Computed values

Compound  Symmetry  Functional  B0 [GPa]
Sc3RhGa5  Amm2, no. 38  DFT (r2SCAN)  102
PdPt6Zn  P4/mmm, no. 123  DFT (r2SCAN)  243
ScCu4Ga  F-43m, no. 216  DFT (r2SCAN)  134
C2H10AlB5N2O10  Pc  r²SCAN+rVV10  40
Ag3BeF5  I4/mcm, no. 140  DFT (r2SCAN)  72
ordered Zr0.5Ti0.5PdCuIn  P-4m2, no. 115  DFT (r2SCAN)  143
Cr5GeB2  I4/mcm  DFT (r2SCAN)  154
TaNbCS2  P3m1, no. 156  r²SCAN+rVV10  76
La2PtAu2  C2/m, no. 12  DFT (r2SCAN)  66
C10H6Cl6HgN2  P-4b2, no. 117  r²SCAN+rVV10  14
Y5Pt2Sb  I4/mcm, no. 140  DFT (r2SCAN)  74
SrGaSn  P3m1, no. 156  DFT (r2SCAN)  43